First-principles data

[transition-state theory on r2SCAN+rVV10 (no better than guessing on published processes)] pair of bare Cu(111) and, as its reference, amorphous TiO2 with 4.1 OH/nm², initial uptake of HfCl4 with no inhibitor, precursor at 10 Pa (remark: this method missed its lab check on sticking probabilities; first steps on ideal surfaces, not a film's selectivity; one patch of a glass that a learned potential made; the limits are for a further step that takes 1 s or no time; this approach missed its lab check on selectivity; uptake on TiO2 may be too high): lower estimate of log10 of the relative uptake rate, Cu(111) vs. TiO2, at T = 150 °C = -3.0, lower estimate of log10 of the relative uptake rate, Cu(111) vs. TiO2, at T = 250 °C = -5.5, lower estimate of log10 of the relative uptake rate, Cu(111) vs. TiO2, at T = 350 °C = -7.2, upper limit of log10(R_Cu(111)/R_TiO2) for uptake at 150 °C = 0.0, upper limit of log10(R_Cu(111)/R_TiO2) for uptake at 250 °C = 0.0, upper limit of log10(R_Cu(111)/R_TiO2) for uptake at 350 °C = 0.0